## Pt₄Cu₃Sn (I4/mmm)
DFT (r2SCAN) results
unit-cell parameter a: 4.030 Å
length of lattice vector c: 14.20 Å
crystal density: 15.70 g/cm³
mean nearest-neighbor separation: 2.652 Å
minimum nearest-neighbour distance: 2.623 Å

## (100) ScRu₄Sn₆ surface (I4̄2m), t_film = 10.2 Å
hybrid DFT (HSE06) results
remark: doubtful: it includes the strain energy of another functional's geometry
surface energy: 1.72 J/m²

## (112̄0) Zr₂O surface (P3̄m1), t_film = 8.2 Å
hybrid DFT (HSE06) results
remark: doubtful: it includes the strain energy of another functional's geometry
surface energy: 1.92 J/m²

## (101̄0) La₆In₂Sb surface (P6̄2m), t_film = 7.5 Å
DFT (LDA) results
near-Fermi-level density of states (DOS, window half-width ≈ 0.2 eV): 1.591 states/eV per atom

## Sn₈Ge₇Si (P1), arsenic substitutional on tin (site 3 of 8), 1 out of 16
hybrid DFT (HSE06) results
near-Fermi-level density of states (DOS, window half-width ≈ 0.4 eV): 0.139 states/eV per atom

## alpha2-Ti₃Al, tungsten substitutional on aluminum, 1 out of 6
hybrid DFT (HSE06) results
calculated E_LUMO − E_HOMO: 0.000 eV

## (100) Pb₃SnSe₄ surface (I4/mmm), t_film = 6.1 Å
HISS results
EA: 2.89 eV

## Pt2CuGa (P4/mmm), Au substituting for Pt, 6.25% Au
hybrid DFT (HSE06) results
near-Fermi-level density of states (DOS, window half-width ≈ 0.4 eV): 0.176 states/eV per atom

## IrAlF6 (R-3), (10-10) surface, 7.1 Å film
hybrid DFT (HSE06) results
calculated lowest direct band-gap energy E_dir: 2.280 eV

## In₆AlP₅Sb₂ (R3m), neutral vacancy on the antimony sublattice (next to 1 Al and 3 In), relative to the pure elements, supercell of 42 atoms
DFT (r2SCAN) results
remark: doubtful
ΔE_f: 1.73 eV

## Ti₄NbAl₅ (Cm), cadmium substitutional on aluminum (next to 6 Al, 2 Nb and 4 Ti), 1 out of 15
DFT (PBEsol) results
near-Fermi-level density of states (DOS, window half-width ≈ 0.4 eV): 0.775 states/eV per atom

## Mg4Rh5Zn (P4/mmm), (110) surface, 8.7 Å film
hybrid DFT (HSE06) results
remark: doubtful: it includes the strain energy of another functional's geometry
surface energy: 1.67 J/m²